Calculated properties

We ran HSE06 on the (10-10) surface of Ba3MgRu2O9 (P63/mmc) (ending in half a plane of Ba2Mg2 over O, from the bulk band edges) and found that its CBM depth below vacuum is 1.96 eV.